{"compound": "GaN(0001), with NH2 on three in four of the top Ga atoms and NH3 on the rest, after replacing 1.0 NH2 per nm² by Cl", "system": "1.05 nm² cell", "method": "r²SCAN+rVV10", "remark": "from a provisional projection; the polar slab has an unscreened field", "mean ICOHP of the intact back bonds to N before the modification (surface Ga bonded to 1 Cl of the added atoms) [eV]": -5.66, "mean ICOHP of the intact back bonds to N after the modification (surface Ga bonded to 1 Cl of the added atoms) [eV]": -5.97}